DFT results

In2AlGa5B2P10 (Cm, No. 8) was studied in PET-OMat-S (machine-learned potential), where its shear modulus (Hill average) equals 44.27 GPa, its Young's modulus (Hill average) equals 111.7 GPa, its highest zone-centre vibration of the computed cell equals 707.7 cm⁻¹, its energy of mixing from InGa3BP5 and InAl3BP5 in the R3m structure equals 0.494 meV/atom, its Poisson's ratio (Hill average) equals 0.262 and its Vickers hardness (empirical estimate) equals 6.685 GPa.
Within r2SCAN+SOC, Sb_{Nb} (q = 0) (11-fold site) in Nb5Ge2Sb (I4/mcm, No. 140) (32-site supercell, all Δμ = 0 relative to the elemental phases) (remark: doubtful: it includes the strain energy of another functional's geometry) is found to have a defect formation energy of 2.62 eV.
Fe3Ir8 (100) (C2/m, No. 12) (12.2 Å thick film) was studied in HISS (remark: doubtful), where its work function equals 4.81 eV.
Rh_{V} in rutile vanadium dioxide (substituted fraction x = 1/8) was studied in r²SCAN, where its substitution energy equals 4.68 eV.
A neutral Sb-on-Te antisite (site 8 of 9) in a sheet of Sc2Bi2Sb2Te9 (30-atom cell) was studied in HSE06 (remark: doubtful), where its work function equals 5.56 eV.
Within LDA, UCuGe (11-20) (P-6m2, No. 187) (8.2 Å thick film) is found to have a work function of 4.14 eV.
A neutral Pt vacancy (site 4 of 4) in Ti2Pt9In (P4/mmm) (24-atom cell, from the pure elements) was studied in OFR2 (remark: doubtful: it includes the strain energy of another functional's geometry), where its defect formation energy equals 1.58 eV.
Within r²SCAN, Al_{Cr} (q = 0) in CrAl7 (Fm-3m, No. 225) (supercell size: 32 atoms) is found to have a density of states within about 0.4 eV of the Fermi level of 0.374 states/eV per atom, a spin polarisation near the Fermi level of -2.09 %, a net spin moment of the cell of 10.72 μB and a largest spin moment on one atom of 3.324 μB.
PbSn2Te3 (010) (Immm, No. 71) (9.5 Å thick film) was studied in PBEsol, where its ionization energy equals 4.25 eV.
Within r2SCAN+SOC, Ge substituting for Si (site 4 of 4) in Hf2PdNiSi4 (Pm) (1 in 16) (remark: doubtful: it includes the strain energy of another functional's geometry) is found to have a substitution energy of 0.11 eV.
Within r2SCAN+SOC, the (11-20) surface of TaW2MoN4 (P-6m2) (7.1 Å film) is found to have a density of states within about 0.2 eV of the Fermi level of 0.505 states/eV per atom.
Within r2SCAN+D3(BJ), F_{i} (q = 0) in Hf2ZrTi2S10 (P-3m1, No. 164) (45-site supercell, all Δμ = 0 relative to the elemental phases) is found to have a defect formation energy of -1.05 eV.